{"formula": "LuYAsTe", "sg": "R3m", "xc": "r²SCAN+rVV10", "enthalpy of formation [eV/atom]": -1.68}
{"formula": "trigonal Li₃Ag₂F₄", "sg": "No. 156", "xc": "r2SCAN", "enthalpy of formation [eV/atom]": -2.33}
{"formula": "orthorhombic Sc₂TiN₃", "sg": "No. 71", "xc": "r2SCAN", "enthalpy of formation [eV/atom]": -2.09}
{"formula": "tetragonal CaCoGe", "sg": "No. 129", "xc": "r2SCAN", "enthalpy of formation [eV/atom]": -0.43}